{"compound": "conversion of adsorbed MoI2 and adsorbed hydrogen into adsorbed MoI and adsorbed HI on Mo(321)", "method": "r2SCAN+rVV10//rev-vdW-DF2", "remark": "the same calculation in rev-vdW-DF2 missed its lab check; no saddle, and the path may rise further; the top lies below the separated reactants or products", "energy of the proposed path's top above the separately adsorbed reactants [eV]": 2.21}
{"compound": "AlHf", "space_group": "Cmcm", "system": "0.2 atomic percent excess hafnium", "method": "PBEsol + transition-state theory with r2SCAN vibrations", "remark": "the same calculation in r2SCAN missed its lab check on diffusion in compounds; a lower path may exist", "Arrhenius activation energy at 300 °C of the net-transport (not tracer) diffusivity of Al (along a) [eV]": 2.66, "log10 of the net-transport (not tracer) diffusivity of Al in cm²/s at 100 °C (along a)": -40.0, "log10 of the net-transport (not tracer) diffusivity of Al in cm²/s at 300 °C (along a)": -27.4, "log10 of the net-transport (not tracer) diffusivity of Al in cm²/s at 400 °C (along a)": -23.9}
{"compound": "adlayer of Cp on Al-terminated θ-CuAl2(001)", "system": "1.46 nm² of surface per periodic cell", "method": "rev-vdW-DF2", "remark": "not checked against measurements; the surface itself rearranges", "mean formation energy per adsorbate (4.8 per nm², against CH4(g) and H2(g)) [eV]": 5.62, "mean formation energy per adsorbate (5.5 per nm², against CH4(g) and H2(g)) [eV]": 5.93}
{"compound": "cyclo[CH(SiH3)CHCHCHCH] adsorbed on Sc/Si-terminated ScSi(010) (axes c < a < b)", "method": "RPBE//rev-vdW-DF2", "remark": "the same calculation in rev-vdW-DF2 missed its lab check on binding energies; the program warned about an electronic state", "harmonic free energy of adsorption at 10 Pa (200 °C) [eV]": 0.45, "harmonic free energy of adsorption at 10 Pa (300 °C) [eV]": 0.74, "harmonic free energy of adsorption at 10 Pa (400 °C) [eV]": 1.02}
{"compound": "gaseous B2Cl4", "system": "name: diboron tetrachloride", "method": "ωB97M-V without VV10//ωB97X-D3(BJ)", "dipole moment [D]": 0.00, "mean static electronic polarizability [Å³]": 12.3}
{"compound": "wurtzite InN", "space_group": "P6_3mc", "system": "point defect Zn_i, Δμ_i = 0 for all elements, relative to the elemental phases", "method": "rev-vdW-DF2 with HSE06 band edges", "remark": "an unsure finite-size correction; a lower state may be missing; not checked against measurements", "formation energy with Fermi level in mid gap [eV]": 0.51, "most stable charge with Fermi level in mid gap [e]": 2}
{"compound": "diamond-cubic Ge", "system": "Ni_i migration, path: the lowest for long-range travel, charge 0", "method": "r2SCAN meta-GGA", "remark": "an unconfirmed saddle", "migration barrier [eV]": 0.35}
{"compound": "silylation channel of the gas-phase Rh(CH2CHCH2)(CO)2 + SiH4 reaction leading to Rh(SiH3)(CO)2 + CH3CHCH2", "method": "PBE0-D3(BJ)//ωB97X-D3(BJ)", "remark": "not checked against measurements", "reaction enthalpy at 298 K [kJ/mol]": 54.3}
{"compound": "gas-phase dissociation EtCHO⁺ → C2H5⁺ + HCO", "system": "parent molecule: propanal", "method": "ωB97M-V//ωB97X-D3(BJ)", "remark": "not checked against measurements", "dissociation energy at 0 K [eV]": 1.69}
{"compound": "tetragonal (P42/nmc) ZrO2 with Ti on 12.5% of the cation sites", "system": "clamped to the polar phase's (001) plane at +2% biaxial strain, in its own lowest orientation, one quasi-random Zr28Ti4O64 cell", "method": "r2SCAN+rVV10", "remark": "the tetragonal cell is distorted, and is tetragonal only on average", "mean Bader charge of Ti [e]": 2.34, "mean Bader charge of Zr [e]": 2.69, "mean Bader charge of O [e]": -1.32}
{"compound": "RuAl(110) with a terrace Cl coverage of 4.0 nm⁻²", "system": "etch step *AlCl2 + *Cl → AlCl3(g) (the Al is an adatom, and takes Cl from the terrace), simulation cell with a 1.00 nm² cross-section parallel to the surface", "method": "r2SCAN+rVV10", "remark": "r2SCAN+rVV10's magnetism here may be an artefact", "Al-Cl distance at the transition state (a bond that the reaction forms) [Å]": 2.54, "Ru-Cl distance at the transition state (a bond that the reaction breaks, shorter of two) [Å]": 2.48, "Ru-Cl distance at the transition state (a bond that the reaction breaks, longer of two) [Å]": 3.01, "Al-Cl distance at the transition state (a bond that the reaction breaks) [Å]": 2.75, "lower bound on the transition state's imaginary frequency [cm-1]": 116}
{"compound": "interstitial H in amorphous InGaZnO4 of low density (5.53 g/cm³)", "system": "168-atom sample no. 4", "method": "DD-PBE0 + transition-state theory with r2SCAN prefactors", "remark": "a learned potential made the glass; the activation energy is too high, to judge by measurements; corrected for the glass's own relaxation", "activation energy of the defect's diffusivity (charge +1, 100 to 400 °C) [eV]": 1.24, "log10 of the diffusivity's Arrhenius prefactor in cm²/s (charge +1, 100 to 400 °C)": -1.9}
{"compound": "amorphous Al2O3 with 7.2 OH groups/nm²", "system": "surface Al atom (bonded to 5 O, and to I of the adsorbate; 2.0 Å below the adsorbate-free surface's top heavy atom) beside intact adsorbed HfI4, coverage = 0.90/nm2", "method": "r2SCAN ΔSCF on r2SCAN+rVV10 geometries", "remark": "its lab check passed, but had no case like this; one small patch, and a learned potential made the glass; the surface is metastable, as it has a lower form; a bond of the surface opens", "core-level Al 2p3/2 binding-energy shift (relative to the substrate's own line) [eV]": 0.39, "initial-state part of the Al 2p3/2 shift (relative to the substrate's own line) [eV]": 0.67, "final-state (screening) part of the Al 2p3/2 shift (relative to the substrate's own line) [eV]": -0.28}
{"compound": "aq. reaction producing CH3COOH + SiF(SiH3)2(OSiH3) from CH3C(O)OOH + SiF(SiH3)3", "system": "1 M undissociated species in pure water, implicit solvent only", "method": "LC-ωPBE-D3(BJ)/SMD//B3LYP-D4", "remark": "checked against only a few measurements", "Gibbs energy of reaction at 25 °C [kJ/mol]": -510.9}
{"compound": "gas-phase reaction BMe3 + H2O → BMe2(OH) + CH4", "method": "transition-state theory on ωB97M(2)//PBE0-D3(BJ)", "remark": "not checked against measurements; the barrier from the reactants' complex may be much higher", "log10 of the rate per molecule in s⁻¹ under 100 Pa of the co-reactant (200 °C)": -8.3, "log10 of the rate per molecule in s⁻¹ under 100 Pa of the co-reactant (300 °C)": -6.4, "log10 of the rate per molecule in s⁻¹ under 100 Pa of the co-reactant (400 °C)": -5.1}
{"compound": "SiBr4 adsorbed on Si-terminated ZrSi2(021) (axes c < a < b)", "method": "rev-vdW-DF2", "remark": "this method missed its lab check", "adsorption energy (negative if bound) [eV]": -0.49, "formation energy (against HBr(g), SiH4(g) and H2(g)) [eV]": -3.49}
{"compound": "HCl on C(100)-(2×1):H with one H per dimer carbon", "system": "molecularly adsorbed at 0.99 per nm²", "method": "RPBE-D3//r2SCAN+rVV10", "remark": "not checked against measurements", "adsorption energy (negative if bound) [eV]": -0.18}
{"compound": "reaction Ir(C2H4)(acac)* → Ir(acac)* + C2H4* on Ir(111)", "system": "acac: acetylacetonate", "method": "r2SCAN+rVV10//rev-vdW-DF2", "remark": "this method puts whole depositions too far uphill", "reaction energy (each species adsorbed separately) [eV]": 0.20}
{"compound": "vacuum-separated ZrO2 (001) slab containing 5 cation planes and constructed from the nonpolar orthorhombic structure (space group Pbcn)", "system": "bare slab, Miller indices for a 5.0 × 5.6 × 5.2 Å cell", "method": "r2SCAN+rVV10", "remark": "the same calculation in HSE06 missed its lab check; the Pbcn crystal isn't quite a minimum; the k-mesh can miss a band edge", "ionisation energy (from the bulk band edge, face with the higher vacuum level) [eV]": 8.08, "ionisation energy (from the bulk band edge, face with the lower vacuum level) [eV]": 6.92}
{"compound": "interfacial Zr in the Mo(110)/Al2O3(0001) coincidence interface (alpha polymorph of Al2O3, Al-terminated)", "system": "A = 0.77 nm² per solute, coincidence lattice of 11:4 surface meshes, azimuthal rotation 7.1°, Al2O3 strained by 2.4% and -3.9%", "method": "r2SCAN meta-GGA", "remark": "this method missed its lab check; an idealized interface, with no sites tried inside the Al2O3; the cell's two interfaces act on each other across the thin layer", "Rice-Wang change in the work of separation per solute atom (negative if embrittling) (solute on the Mo fracture surface) [eV]": 0.96, "change in the work of separation per area (solute on the Mo fracture surface) [J/m²]": 0.20}
{"compound": "amorphous In-Ga-Zn oxide (In:Ga:Zn = 3:1:2)", "system": "Ga atom (bonded to 4 O at 1.81 to 1.89 Å), defect-free, quenched sample 6", "method": "LAK on r2SCAN geometries", "remark": "such values missed their lab check; a learned potential made the glass", "quadrupole coupling C_Q of ⁷¹Ga [MHz]": -16.3}
{"compound": "a-In-Ga-O (cation ratio In:Ga = 3:1)", "system": "In atom (with a share of the trapped electrons; neighbours O at 2.14, 2.18, 2.23 and 2.35 Å; nearest metal Ga at 2.70 Å; 3.79 Å from the defect) at an O vacancy holding one H (charge -1; as H on metal; the missing O was bonded to 1 In and 2 Ga; nearest metals Ga at 1.8 Å, In at 2.0 Å, Ga at 2.7 Å, Ga at 3.0 Å and Ga at 3.5 Å)", "method": "r2SCAN ΔSCF", "remark": "not checked against measurements; a learned potential made the glass; it may ionize in a larger cell; metals trap two of the electrons, and in HSE06 such forms are almost never as stable as charge +1; without the cell's charged background, about 0.2 eV higher per unit of positive charge", "core-level In 3d binding-energy shift (relative to its element's mean in the defect-free film) [eV]": -0.52}
{"compound": "an isolated pair of neutral N and Se atoms", "system": "lowest electronic state found, relative to the separate atoms", "method": "scalar-relativistic Hartree-Fock", "remark": "not checked against measurements", "interaction energy (0.125 Å apart) [eV]": 11208.5, "interaction energy (0.15 Å apart) [eV]": 8065.4, "interaction energy (0.2 Å apart) [eV]": 4614.0, "interaction energy (0.25 Å apart) [eV]": 2941.2, "interaction energy (0.3 Å apart) [eV]": 2008.1, "interaction energy (0.35 Å apart) [eV]": 1373.7}
{"compound": "cleavage of the Hf–O bond of Hf(OH)3–OSi(OH)3, a molecular model of hafnium silicate, by HF together with H3O⁺ in water", "system": "3 additional explicit water molecules, 1 M preassociated etchant, incoming ligand binds to the metal first", "method": "ωB97M-V/SMD//B3LYP-D4", "remark": "this method missed its lab check; includes the metal's uptake of water; the metal may hold too few waters; forms with a further bridge, which can be much lower, were left out", "Gibbs energy of the reactant complex relative to the separated reactants (25 °C) [kJ/mol]": -90.3, "Gibbs energy of the first transition state relative to the separated reactants (Hf-F forms, 25 °C) [kJ/mol]": -63.9, "Gibbs energy of the first intermediate relative to the separated reactants (with the bond whole and a new group other than water on the metal, 25 °C) [kJ/mol]": -136.7, "Gibbs energy of the second transition state relative to the separated reactants (H transfer, 25 °C) [kJ/mol]": -92.2, "Gibbs energy of the second intermediate relative to the separated reactants (with the bond whole and a new group other than water on the metal, 25 °C) [kJ/mol]": -95.8, "Gibbs energy of the third transition state relative to the separated reactants (Hf-O breaks, 25 °C) [kJ/mol]": -74.0}
{"compound": "zinc-blende InP", "space_group": "F-43m", "system": "Ta on In's site, neutral, 2 unpaired electrons", "method": "r2SCAN + T-matrix and Boltzmann transport", "remark": "this method missed its lab check; leaves out scattering by the defect's spin or reorientation", "lattice thermal conductivity at 300 K (1e17 defects/cm³) [W/(m K)]": 64.2, "lattice thermal conductivity at 300 K (1e18 defects/cm³) [W/(m K)]": 63.7, "lattice thermal conductivity at 300 K (1e19 defects/cm³) [W/(m K)]": 59.7, "lattice thermal conductivity at 300 K (1e20 defects/cm³) [W/(m K)]": 40.9, "lattice thermal conductivity at 300 K (1e21 defects/cm³) [W/(m K)]": 17.3}
{"compound": "the gas-phase ion-pair formation e⁻ + TeH(SH) → TeH⁺ + SH⁻ + e⁻", "method": "B2GP-PLYP-D3(BJ)//ωB97X-D3(BJ)", "remark": "not checked against measurements", "thermochemical threshold energy at 0 K [eV]": 8.86}
{"compound": "pseudomorphic Au film on Ta(110)", "method": "DFT (PBEsol)", "remark": "the same calculation in r2SCAN+rVV10 missed its lab check on wetting", "energy per atom to add monolayer 1 from the unstrained bulk metal (negative if it wets) [eV]": -0.80, "energy per atom to add monolayer 2 from the unstrained bulk metal [eV]": -0.15, "energy per atom to add monolayer 3 from the unstrained bulk metal [eV]": 0.08, "change in surface energy from the first monolayer, against the bulk metal [J/m²]": -1.68, "binding energy per atom of the first monolayer against free atoms (positive if bound) [eV]": 4.53, "energy per atom to bury the first monolayer under the substrate's top layer [eV]": 1.07}
{"compound": "clean copper (111) surface", "system": "reaction SiMe3(NHSiMe3) → C6H18NSi2* + H* (by C-H scission; SiMe3(NHSiMe3) = hexamethyldisilazane), cell footprint 0.88 nm²", "method": "optB88-vdW//r2SCAN+rVV10", "remark": "not checked against measurements", "reaction energy (from the separated reactants to the adsorbed products) [eV]": -0.12}
{"compound": "the aqueous cleavage of the Si-O bond of SiF3-OSiH3 (a cluster model of SiO2) by two HF", "system": "3 further explicit waters, etchant at 1 mol/L, its parts already together, associative path", "method": "LC-ωPBE-D3(BJ)/SMD//B3LYP-D4", "remark": "this method missed its lab check; the change with temperature is unreliable", "log10 of the Eyring rate per bond in s⁻¹ (80 °C, 1 mol/L of preassociated etchant)": 6.5}
{"compound": "gaseous ZnH(SMe)⁺", "system": "doublet, cation of: hydrido(methanethiolato)zinc", "method": "ωB97X-D3(BJ)", "Hirshfeld charge on the Zn atom [e]": 0.58, "Hirshfeld charge on the lone H on the central Zn [e]": -0.07, "Hirshfeld charge on the methanethiolato ligand [e]": 0.49, "Hirshfeld spin population on the Zn atom": 0.04, "Hirshfeld spin population on the lone H on the central Zn": -0.01, "Hirshfeld spin population on the methanethiolato ligand": 0.97}
{"compound": "organosilicate glass (SiCOH) with one methyl group to each Si (modelled as Si22C22O33H66)", "system": "one Ar atom, at one cell's lowest site, centred 2.22 Å from the nearest atom of the undisturbed glass, closest contact Ar to H 2.74 Å", "method": "rev-vdW-DF2 on r2SCAN+rVV10 geometries", "remark": "not checked against measurements; the glass is a bond-switching model", "solution energy (from the free gas, negative if bound) [eV]": -0.13}
{"compound": "OH-terminated 4H-SiC(0001) (one OH per surface Si atom)", "system": "band of the bend of OH bonded to Si (2 modes per cell) at the reacting site after the step O-H* + SiMe3(NMe2) → O-SiMe3* + HNMe2, cell covering 1.0 square nanometres", "method": "r2SCAN+rVV10", "remark": "not checked against measurements; an idealized termination; the product may have lower forms", "infrared intensity (per cell, field normal to the surface) [km/mol]": 38}